Task: estimate the HSE06+D3 result for a 2D sheet of InAlS₂Se (Cmc2₁) (thickness 1 layer).
Answer: energy of cleavage 0.21 J m⁻²

Q: What does r2SCAN+rVV10 give for a 2D sheet of In₄Ga₂Te₃Se₃ (Cm) (thickness 1 layer)?
A: The energy of cleavage is 0.25 J m⁻².

Task: estimate the r2SCAN+D3(BJ) result for a sheet of Al3B5N5P3 (Cm) (2 layers).
Answer: energy of cleavage 0.44 J m⁻²

Q: What does HSE06+D3 give for a 2D sheet of Sb₄STe₅ (Cm) (3L)?
A: The energy of cleavage is 0.26 J m⁻².

Q: What does rVV10 give for a 2D sheet of Sn₂InSbTe₅ (Cmc2₁) (2L)?
A: The energy of cleavage is 0.79 J m⁻².

Task: estimate the r2SCAN+D3(BJ) result for a 2D sheet of Sn₂S₃Se (Cm) (thickness 1 layer).
Answer: energy of cleavage 0.28 J m⁻²

Q: What does rVV10 give for a 2D sheet of SnPt₂O₆ (C2/m) (2L)?
A: The energy of cleavage is 0.52 J m⁻².

Q: What does r2SCAN+D3(BJ)-ATM give for a 2D sheet of BiSb₂GaTe₆ (Cm) (thickness 1 layer)?
A: The energy of cleavage is 0.26 J m⁻².